crystal	symmetry	system	theory	remark	result
La5SnTe4	I4/m	(100) surface, 10.2 Å film	HSE	-	calculated band-gap energy 0.00 eV
Ta3Pd	Cmmm	(010) surface, 11.0 Å film	GGA-PBEsol	-	average DOS within approximately ±0.2 eV of the Fermi level 0.974 states/eV per atom
Ti2CoNi2Si4	P3m1	(11-20) surface, 5.8 Å film	BEEF-vdW	-	work function Φ 4.55 eV
YZr5In6	Immm	-	HSE	-	average DOS within approximately ±0.4 eV of the Fermi level 0.550 states/eV per atom
hexagonal Zn2NiSr2P3	P63/mmc	Ba incorporated on the Sr sublattice (Ba(Sr)), on 1 of 12 sublattice sites	r²SCAN	-	substitutional energy 0.34 eV
orthorhombic VBa2N3	Cmcm	neutral vacant N site (Va(N)) (5-fold site), 36-atom supercell	GGA-PBEsol	doubtful: the moment doesn't fit the electron count, so bands are partly filled on this k-mesh	calculated largest energy gap near the Fermi level 0.789 eV; calculated HOMO-LUMO energy gap ΔE_HL 0.000 eV
ScAlO3 perovskite	Pnma	C substituting for O (site 1 of 2), 4.17% C	r2SCAN+D3(BJ)-ATM	-	M_tot per cell 2 μ_B; maximum atom-resolved spin moment 1.044 μ_B
orthorhombic Mg2SiO4	Fddd	(001) face, d_slab = 5.4 Å	HISS	doubtful: it includes the strain energy of another functional's geometry	surface energy σ 1.18 J m⁻²
monoclinic AgLi2AsSe3S	Cm	-	WC	doubtful: it includes the strain energy of another functional's geometry	E_form -0.49 eV per atom
Mg2ZrTi	-	(110) film, about 8 Å thick, with Li for the outermost Mg	GGA-PBEsol	-	spin polarisation in the vicinity of the Fermi level 0.89 %; maximum atom-resolved spin moment 0.738 μ_B
geikielite (TiMgO3)	R-3	Ca incorporated on the Mg sublattice (Ca(Mg)), on 1 of 14 sublattice sites	r²SCAN	-	substitutional energy -0.33 eV
CuAu-type PtNi	-	Al incorporated on the Ni sublattice (Al(Ni)), on 1 of 16 sublattice sites	r2SCAN+rVV10	-	average DOS within approximately ±0.4 eV of the Fermi level 0.990 states/eV per atom; spin polarisation in the vicinity of the Fermi level -59.79 %; M_tot per cell 19.03 μ_B; maximum atom-resolved spin moment 1.005 μ_B
NaLi2LaP2	P-3m1	(10-10) surface, 11.1 Å film	r2SCAN+SOC	-	VBM depth below vacuum 4.04 eV
RbCaBrI2	P21/m	-	HSE	-	calculated direct gap E_g,dir 5.000 eV
MgPtZn	F-43m	-	r2SCAN+D3(BJ)-ATM	-	volume per atom 18.2 Å³/atom
cubic CuMn4S8	F-43m	(001) face, d_slab = 4.6 Å	WC	not the ground state	average DOS within approximately ±0.2 eV of the Fermi level 0.311 states/eV per atom; spin polarisation in the vicinity of the Fermi level 69.98 %; maximum atom-resolved spin moment 3.390 μ_B